Computed values

- Cd2Ge2P3Sb (space group C2): PBEsol+D3 theoretical band gap E<sub>g</sub> 0.29 eV
- CoAu5 (space group Cmmm): PBEsol+SOC (remark: not the ground state) magnetic moment per atom 0.30 μ_B/atom
- Zr6Ga2FeN3 (space group C2/m): optB86b-vdW theoretical band gap E<sub>g</sub> 0.00 eV
- GaAlPN (space group Pmm2, No. 25): BLYP ΔE<sub>f</sub> -0.65 eV/atom
- Ba<sub>2</sub>Te<sub>2</sub>SeS (space group P1, No. 1), +2.4% biaxial strain parallel to (001): r²SCAN (remark: without LO-TO splitting) ω<sub>max</sub>(Γ) 297 cm-1
- Nb<sub>4</sub>Cu<sub>3</sub> (space group P6/mmm, No. 191): AM05 density of states within about 0.2 eV of the Fermi energy 0.926 states/eV per atom
- Nb<sub>5</sub>Ru (space group P4/mmm, No. 123): PET-OMat-S (machine-learned potential) softest optical mode frequency at q = 0 (negative if unstable) 75.51 cm-1
- Sc<sub>2</sub>SnTe (space group R3m, No. 160): PET-MAD-S 1.6 (machine-learned potential) (remark: without LO-TO splitting) ω<sub>max</sub>(Γ) 223 cm-1
- Sr<sub>2</sub>Hf<sub>3</sub>O<sub>8</sub> (space group C2/m, No. 12), at 3 GPa: r²SCAN softest optical mode frequency at q = 0 (negative if unstable) 88.30 cm-1, average electronic part of the relative permittivity 3.561, direction-averaged n(0) 1.887
- LaCuIn (space group P6<sub>3</sub>/mmc, No. 194): HSE06 mean atomic volume 25.1 Å³ per atom
- Sr4Ir4AlCdSi2 (space group I4mm): PET-OMat-S (machine-learned potential) softest optical mode frequency at q = 0 (negative if unstable) 65.47 cm-1
- InGaTlSb3 (space group Cc): PET-MAD-S 1.6 (machine-learned potential) softest optical mode frequency at q = 0 (negative if unstable) 29.95 cm-1
- Li<sub>2</sub>SiS<sub>3</sub> (space group Cc, No. 9): HSE06 theoretical minimum direct band gap 4.331 eV
- KYSSe (space group R3m, No. 160): r²SCAN conduction-band effective mass 0.56 m₀
- Ba<sub>2</sub>Ca<sub>2</sub>Ag<sub>4</sub>As<sub>3</sub>P (space group Cm, No. 8): HISS+SOC mean atomic volume 24.5 Å³ per atom
- FrYSe<sub>2</sub> (space group R-3m, No. 166), -1.6% [11-20] uniaxial strain: PBEsol E<sub>strained</sub> − E<sub>unstrained</sub> 1.392 meV/atom, applied uniaxial stress (σ > 0 for tension) -0.881 GPa